Calculated properties

orthorhombic TiZr2HfN4 (Pmm2), Pmm2-ordered, unlike-pair fraction 46% by SevenNet-l3i5 (machine-learned potential) → energy per atom referenced to the Pmm2-ordered phase with 62% unlike pairs -10.95 meV/atom